DFT results

Calculations on W2Ba5N7 (space group P-1) with TASK yield a calculated difference between the minimum direct gap and the fundamental gap with the TASK functional of 0.00 eV.